Computed values

PdCo2 in Pnma, no. 62 / G0W0 from PBEsol / excited-electron lifetime at 2 eV from one-shot GW on top of PBEsol 2.8 fs / electron inelastic mean free path at 2 eV (G0W0 on top of PBEsol) 2.9 nm / electron inelastic mean free path at 5 eV (G0W0 on top of PBEsol) 1.5 nm / quasihole lifetime at 2 eV from one-shot GW on top of PBEsol 2.2 fs / hot-hole inelastic scattering length at 2 eV by G0W0 starting from PBEsol 0.4 nm / ratio of majority-spin to minority-spin electron inelastic mean free paths at 2 eV (G0W0 on PBEsol) 9.7
Fe3Zr in P63/mmc, no. 194 / G0W0 from PBEsol / excited-electron lifetime at 2 eV from one-shot GW on top of PBEsol 3.8 fs / electron inelastic mean free path at 2 eV (G0W0 on top of PBEsol) 0.5 nm / electron inelastic mean free path at 5 eV (G0W0 on top of PBEsol) 0.4 nm / quasihole lifetime at 2 eV from one-shot GW on top of PBEsol 3.5 fs / hot-hole inelastic scattering length at 2 eV by G0W0 starting from PBEsol 0.4 nm / ratio of majority-spin to minority-spin electron inelastic mean free paths at 2 eV (G0W0 on PBEsol) 4.0
AgBiTe2 (silver bismuth telluride) in R-3m, no. 166, start: PBEsol / G0W0 from PBEsol / excited-electron lifetime at 2 eV from one-shot GW on top of PBEsol 15.1 fs / electron inelastic mean free path at 2 eV (G0W0 on top of PBEsol) 11.8 nm / quasihole lifetime at 2 eV from one-shot GW on top of PBEsol 12.1 fs / hot-hole inelastic scattering length at 2 eV by G0W0 starting from PBEsol 8.2 nm / electron inelastic mean free path at 5 eV (G0W0 on top of PBEsol) 2.2 nm
Ti2Si in I4/mcm, no. 140, start: PBEsol / G0W0 from PBEsol / excited-electron lifetime at 2 eV from one-shot GW on top of PBEsol 4.9 fs / electron inelastic mean free path at 2 eV (G0W0 on top of PBEsol) 1.3 nm / quasihole lifetime at 2 eV from one-shot GW on top of PBEsol 3.3 fs / hot-hole inelastic scattering length at 2 eV by G0W0 starting from PBEsol 1.1 nm / electron inelastic mean free path at 5 eV (G0W0 on top of PBEsol) 0.3 nm
Co3Si in P63/mmc / G0W0 from PBEsol / excited-electron lifetime at 2 eV from one-shot GW on top of PBEsol 3.1 fs / electron inelastic mean free path at 2 eV (G0W0 on top of PBEsol) 2.0 nm / electron inelastic mean free path at 5 eV (G0W0 on top of PBEsol) 1.1 nm / quasihole lifetime at 2 eV from one-shot GW on top of PBEsol 1.8 fs / hot-hole inelastic scattering length at 2 eV by G0W0 starting from PBEsol 0.2 nm / ratio of majority-spin to minority-spin electron inelastic mean free paths at 2 eV (G0W0 on PBEsol) 4.0
Co2FeGa in Fm-3m / G0W0 from PBEsol / excited-electron lifetime at 2 eV from one-shot GW on top of PBEsol 4.1 fs / electron inelastic mean free path at 2 eV (G0W0 on top of PBEsol) 3.7 nm / electron inelastic mean free path at 5 eV (G0W0 on top of PBEsol) 1.3 nm / quasihole lifetime at 2 eV from one-shot GW on top of PBEsol 4.5 fs / hot-hole inelastic scattering length at 2 eV by G0W0 starting from PBEsol 0.6 nm / ratio of majority-spin to minority-spin electron inelastic mean free paths at 2 eV (G0W0 on PBEsol) 4.6
Ba2Pd in Pnma, start: PBEsol / G0W0 from PBEsol / excited-electron lifetime at 2 eV from one-shot GW on top of PBEsol 2.5 fs / electron inelastic mean free path at 2 eV (G0W0 on top of PBEsol) 0.5 nm / quasihole lifetime at 2 eV from one-shot GW on top of PBEsol 8.1 fs / hot-hole inelastic scattering length at 2 eV by G0W0 starting from PBEsol 0.6 nm / electron inelastic mean free path at 5 eV (G0W0 on top of PBEsol) 0.2 nm
InZnPd in Cmcm, no. 63, start: PBEsol / G0W0 from PBEsol / excited-electron lifetime at 2 eV from one-shot GW on top of PBEsol 14.5 fs / electron inelastic mean free path at 2 eV (G0W0 on top of PBEsol) 15.0 nm / quasihole lifetime at 2 eV from one-shot GW on top of PBEsol 12.0 fs / hot-hole inelastic scattering length at 2 eV by G0W0 starting from PBEsol 4.7 nm / electron inelastic mean free path at 5 eV (G0W0 on top of PBEsol) 3.4 nm
Al4W in Cmmm, no. 65, start: PBEsol / G0W0 from PBEsol / excited-electron lifetime at 2 eV from one-shot GW on top of PBEsol 5.1 fs / electron inelastic mean free path at 2 eV (G0W0 on top of PBEsol) 2.74 nm / quasihole lifetime at 2 eV from one-shot GW on top of PBEsol 3.1 fs / hot-hole inelastic scattering length at 2 eV by G0W0 starting from PBEsol 1.4 nm / electron inelastic mean free path at 5 eV (G0W0 on top of PBEsol) 1.3 nm
PtFe3 in P63/mmc, no. 194 / G0W0 from PBEsol / excited-electron lifetime at 2 eV from one-shot GW on top of PBEsol 1.8 fs / electron inelastic mean free path at 2 eV (G0W0 on top of PBEsol) 0.6 nm / electron inelastic mean free path at 5 eV (G0W0 on top of PBEsol) 0.8 nm / quasihole lifetime at 2 eV from one-shot GW on top of PBEsol 2.4 fs / hot-hole inelastic scattering length at 2 eV by G0W0 starting from PBEsol 0.5 nm / ratio of majority-spin to minority-spin electron inelastic mean free paths at 2 eV (G0W0 on PBEsol) 35.5
full-Heusler AlFeCo2 / G0W0 from PBEsol / excited-electron lifetime at 2 eV from one-shot GW on top of PBEsol 4.4 fs / electron inelastic mean free path at 2 eV (G0W0 on top of PBEsol) 3.9 nm / electron inelastic mean free path at 5 eV (G0W0 on top of PBEsol) 1.1 nm / quasihole lifetime at 2 eV from one-shot GW on top of PBEsol 5.5 fs / hot-hole inelastic scattering length at 2 eV by G0W0 starting from PBEsol 0.8 nm / ratio of majority-spin to minority-spin electron inelastic mean free paths at 2 eV (G0W0 on PBEsol) 4.7
BiPd2Te in P-6m2, no. 187, start: PBEsol / G0W0 from PBEsol / excited-electron lifetime at 2 eV from one-shot GW on top of PBEsol 7.2 fs / electron inelastic mean free path at 2 eV (G0W0 on top of PBEsol) 4.9 nm / quasihole lifetime at 2 eV from one-shot GW on top of PBEsol 7.7 fs / hot-hole inelastic scattering length at 2 eV by G0W0 starting from PBEsol 1.8 nm / electron inelastic mean free path at 5 eV (G0W0 on top of PBEsol) 2.0 nm
Ni3Y2 in Cmce, no. 64, start: PBEsol / G0W0 from PBEsol / excited-electron lifetime at 2 eV from one-shot GW on top of PBEsol 4.0 fs / electron inelastic mean free path at 2 eV (G0W0 on top of PBEsol) 1.1 nm / quasihole lifetime at 2 eV from one-shot GW on top of PBEsol 3.4 fs / hot-hole inelastic scattering length at 2 eV by G0W0 starting from PBEsol 0.4 nm / electron inelastic mean free path at 5 eV (G0W0 on top of PBEsol) 0.4 nm
Co20Mn3B6 in Fm-3m, no. 225 / G0W0 from PBEsol / excited-electron lifetime at 2 eV from one-shot GW on top of PBEsol 3.1 fs / electron inelastic mean free path at 2 eV (G0W0 on top of PBEsol) 0.5 nm / electron inelastic mean free path at 5 eV (G0W0 on top of PBEsol) 0.6 nm / quasihole lifetime at 2 eV from one-shot GW on top of PBEsol 2.2 fs / hot-hole inelastic scattering length at 2 eV by G0W0 starting from PBEsol 0.2 nm / ratio of majority-spin to minority-spin electron inelastic mean free paths at 2 eV (G0W0 on PBEsol) 7.1
Sc6Co2In in Immm / G0W0 from PBEsol / excited-electron lifetime at 2 eV from one-shot GW on top of PBEsol 3.3 fs / electron inelastic mean free path at 2 eV (G0W0 on top of PBEsol) 0.4 nm / electron inelastic mean free path at 5 eV (G0W0 on top of PBEsol) 0.2 nm / quasihole lifetime at 2 eV from one-shot GW on top of PBEsol 2.9 fs / hot-hole inelastic scattering length at 2 eV by G0W0 starting from PBEsol 0.3 nm
orthorhombic CoMnSi in Pnma, no. 62 / G0W0 from PBEsol / excited-electron lifetime at 2 eV from one-shot GW on top of PBEsol 3.4 fs / electron inelastic mean free path at 2 eV (G0W0 on top of PBEsol) 1.0 nm / electron inelastic mean free path at 5 eV (G0W0 on top of PBEsol) 0.7 nm / quasihole lifetime at 2 eV from one-shot GW on top of PBEsol 3.2 fs / hot-hole inelastic scattering length at 2 eV by G0W0 starting from PBEsol 0.3 nm / ratio of majority-spin to minority-spin electron inelastic mean free paths at 2 eV (G0W0 on PBEsol) 9.1
Pt8Fe in I4/mmm, no. 139, start: PBEsol / G0W0 from PBEsol / excited-electron lifetime at 2 eV from one-shot GW on top of PBEsol 4.2 fs / electron inelastic mean free path at 2 eV (G0W0 on top of PBEsol) 4.9 nm / quasihole lifetime at 2 eV from one-shot GW on top of PBEsol 3.0 fs / hot-hole inelastic scattering length at 2 eV by G0W0 starting from PBEsol 0.9 nm / electron inelastic mean free path at 5 eV (G0W0 on top of PBEsol) 1.9 nm / ratio of majority-spin to minority-spin electron inelastic mean free paths at 2 eV (G0W0 on PBEsol) 2.52
L12 Ni3Fe in Pm-3m, no. 221 / G0W0 from PBEsol / excited-electron lifetime at 2 eV from one-shot GW on top of PBEsol 3.4 fs / electron inelastic mean free path at 2 eV (G0W0 on top of PBEsol) 3.3 nm / electron inelastic mean free path at 5 eV (G0W0 on top of PBEsol) 1.5 nm / quasihole lifetime at 2 eV from one-shot GW on top of PBEsol 2.5 fs / hot-hole inelastic scattering length at 2 eV by G0W0 starting from PBEsol 0.5 nm / ratio of majority-spin to minority-spin electron inelastic mean free paths at 2 eV (G0W0 on PBEsol) 10.4
Fe2CoB2 in Cmmm / G0W0 from PBEsol / excited-electron lifetime at 2 eV from one-shot GW on top of PBEsol 2.5 fs / electron inelastic mean free path at 2 eV (G0W0 on top of PBEsol) 1.0 nm / electron inelastic mean free path at 5 eV (G0W0 on top of PBEsol) 0.8 nm / quasihole lifetime at 2 eV from one-shot GW on top of PBEsol 2.7 fs / hot-hole inelastic scattering length at 2 eV by G0W0 starting from PBEsol 0.5 nm / ratio of majority-spin to minority-spin electron inelastic mean free paths at 2 eV (G0W0 on PBEsol) 4.4
La5AsS4 in I4/mmm, no. 139, start: PBEsol / G0W0 from PBEsol / excited-electron lifetime at 2 eV from one-shot GW on top of PBEsol 4.6 fs / electron inelastic mean free path at 2 eV (G0W0 on top of PBEsol) 0.3 nm / quasihole lifetime at 2 eV from one-shot GW on top of PBEsol 9.6 fs / hot-hole inelastic scattering length at 2 eV by G0W0 starting from PBEsol 2.54 nm / electron inelastic mean free path at 5 eV (G0W0 on top of PBEsol) 0.6 nm
rock-salt titanium nitride in Fm-3m, no. 225, start: PBEsol / G0W0 from PBEsol / excited-electron lifetime at 2 eV from one-shot GW on top of PBEsol 2.9 fs / electron inelastic mean free path at 2 eV (G0W0 on top of PBEsol) 0.75 nm / quasihole lifetime at 2 eV from one-shot GW on top of PBEsol 5.7 fs / hot-hole inelastic scattering length at 2 eV by G0W0 starting from PBEsol 4.4 nm / electron inelastic mean free path at 5 eV (G0W0 on top of PBEsol) 0.4 nm
RhPd3 in I4/mmm / G0W0 from PBEsol / excited-electron lifetime at 2 eV from one-shot GW on top of PBEsol 4.6 fs / electron inelastic mean free path at 2 eV (G0W0 on top of PBEsol) 5.9 nm / electron inelastic mean free path at 5 eV (G0W0 on top of PBEsol) 2.5 nm / quasihole lifetime at 2 eV from one-shot GW on top of PBEsol 1.9 fs / hot-hole inelastic scattering length at 2 eV by G0W0 starting from PBEsol 0.7 nm / ratio of majority-spin to minority-spin electron inelastic mean free paths at 2 eV (G0W0 on PBEsol) 2.38
HfTi3N4 in Cmmm, start: PBEsol / G0W0 from PBEsol / excited-electron lifetime at 2 eV from one-shot GW on top of PBEsol 2.7 fs / electron inelastic mean free path at 2 eV (G0W0 on top of PBEsol) 0.58 nm / quasihole lifetime at 2 eV from one-shot GW on top of PBEsol 5.0 fs / hot-hole inelastic scattering length at 2 eV by G0W0 starting from PBEsol 4.0 nm / electron inelastic mean free path at 5 eV (G0W0 on top of PBEsol) 0.3 nm
AgAsSe2 in R-3m, no. 166, start: PBEsol / G0W0 from PBEsol / excited-electron lifetime at 2 eV from one-shot GW on top of PBEsol 11.8 fs / electron inelastic mean free path at 2 eV (G0W0 on top of PBEsol) 8.5 nm / quasihole lifetime at 2 eV from one-shot GW on top of PBEsol 10.1 fs / hot-hole inelastic scattering length at 2 eV by G0W0 starting from PBEsol 7.4 nm / electron inelastic mean free path at 5 eV (G0W0 on top of PBEsol) 1.8 nm